DD-PBE0 on HSE06 geometries gives Mn_{Zr} in monoclinic ZrO2 (space group #14) (charge +2, spin 1/2, about C1 symmetry, nucleus: Zr with 7 O at 2.03 to 2.33 Å, 3.94 Å from the atom with the most spin) (remark: hardly checked against measurements for such a metal; the ground state is unsure; may be spin-contaminated; the isotropic part lacks core polarization) an axial ⁹¹Zr hyperfine coupling b (A∥ = a + 2b) of -1.06 MHz.